We ran HSE06 on lead substituting for antimony in cubic RhSbZr [F4̄3m] (x_Pb = 25%) (remark: doubtful: differences from other cells or methods may come from unequal k-meshes, smearings or other settings) and found that its computed widest gap near the Fermi level is 1.295 eV.

We ran PBEsol on indium substituting for germanium (site 2 of 8) in monoclinic Co₃Ge₈Ni₅ [Pm] (1/16 substitution) and found that its substitution energy is 1.08 eV.

When a neutral selenium vacancy defect (site 1 of 2) in orthorhombic Cd₂SSe [I2₁2₁2₁] (32-atom simulation cell) is calculated with r2SCAN, the mean outward shift of the defect site's first shell of neighbours is -0.128 Å and the largest shift of a host atom is 0.786 Å.

We ran HSE06 on antimony substituting for tantalum in L12 Co₃Ta (1/8 substitution) and found that its substitution energy is 1.16 eV.

We ran LDA on a neutral scandium vacancy defect in rhombohedral Cl₆LiNa₂Sc [R3] (40-atom simulation cell) and found that its net spin moment of the cell is 3.001 μB and its largest spin moment on one atom is 0.386 μB.

We ran LDA on a slab model of the (100) surface of Al₂CaSe₄ (around 7 Å in thickness, indices relative to the ordered structure's axes, outermost Se exchanged for Te) and found that its ionization potential is 5.87 eV.

When Sb substituting for S (site 3 of 3) in WMoS3Se [Pmc21] (1 in 12) is calculated with r2SCAN-L (remark: doubtful: the moment doesn't fit the electron count, so bands are partly filled on this k-mesh), the computed widest gap near the Fermi level is 0.862 eV and the computed gap between filled and empty levels is 0.000 eV.

When gold substituting for nickel (site 2 of 2) in hexagonal InNi₆Sn [P6̄m2] (1/18 substitution) is calculated with PET-OMat-S (machine-learned potential), the substitution energy is 0.31 eV.

We ran PET-OMAD-S (machine-learned potential) on monoclinic Ag₄GeSe₂SiTe₄ [Cm] and found that its transverse speed of sound in a polycrystal is 1.442 km/s and its elastic Debye temperature is 159.7 K.

We ran r2SCAN on orthorhombic BaO₈Sr₅Zr [Immm] and found that its bulk modulus is 90 GPa.

We ran r2SCAN on an orthorhombic CuSiZr(001) slab [Pnma] (3.6 Å slab) and found that its surface energy is 2.09 J/m².

We ran PBEsol on bismuth substituting for sulfur (site 4 of 4) in triclinic Cd₄HgS₄Se [P1] (1/12 substitution) (remark: doubtful) and found that its substitution energy is 2.34 eV.

We ran r2SCAN on Ti6SnPb [Amm2] and found that its density is 7.035 g/cm³, its mean distance to the nearest neighbour is 2.822 Å, its mean distance from Sn to its 12 nearest neighbours is 2.956 Å and its mean distance from Pb to its 12 nearest neighbours is 2.963 Å.

We ran r2SCAN+rVV10 on nickel substituting for cobalt (4-fold site) in hexagonal Co₆FeP₄ [P6̄m2] (1/18 substitution) (remark: not the ground state; doubtful: the cells may be in different spin or electronic states, so their differences needn't come from the stated change) and found that its density of states within about 0.4 eV of the Fermi level is 0.579 states/eV per atom, its spin polarisation near the Fermi level is -35.50 %, its net spin moment of the cell is 10.7 μB and its largest spin moment on one atom is 3.077 μB.

When lead substituting for bismuth in monoclinic BiNa₂Te₄Y [P2/m] (1/4 substitution) is calculated with PBEsol, the substitution energy is 0.49 eV.

We ran HSE06 on a tetragonal GeSi₄Sn(100) slab [I4̄m2] (8.0-Å-thick slab passivated with hydrogen) and found that its distance between the film's outermost nuclei other than H is 6.160 Å and its shortest distance between two atoms other than H is 2.339 Å.